Formula; Functional; Remark; log10 of the forward rate constant in s⁻¹ at 200 °C; log10 of the forward rate constant in s⁻¹ at 300 °C; log10 of the forward rate constant in s⁻¹ at 400 °C; log10 kb (s⁻¹ per site, unit coverages) at 300 °C
transfer of the CH3C(CH)CHC(CH2)CH3 ligand from adsorbed Ru(CH3C(CH)CHC(CH2)CH3) to the Ru(0001) surface, giving Ru* and CH3C(CH)CHC(CH2)CH3*; harmonic transition-state theory on optB88-vdW//rev-vdW-DF2; the same calculation in rev-vdW-DF2 missed its lab check on barriers; 6.9; 7.8; 8.5; 5.5
the reaction Sc(cyclo[CCHCHCHCH])(Cp)* → Sc(Cp)* + cyclo[CCHCHCHCH]* on Al/Sc-terminated Al3Sc(111); harmonic transition-state theory on RPBE//rev-vdW-DF2; DFT didn't follow the whole path; 2.4; 4.2; 5.4; 7.1